DFT results

NaMoF4 (space group P21/c) was studied in r2SCAN+U, where its distance to the next valence band of its spin equals 0.04 eV.

Li3TcH7 (space group P1) was studied in r2SCAN, where its distance to the next valence band of its spin equals 0.12 eV.

thallium lanthanum plutonium selenide (Tl3LaPu2Se6) (space group C2/m, No. 12) was studied in r2SCAN+rVV10, where its distance to the next valence band of its spin equals 0.00 eV.

Within r2SCAN+rVV10, rubidium silver uranium selenide (Rb2Ag2USe4) (space group C2/m, No. 12) is found to have a distance to the next valence band of its spin of 0.33 eV.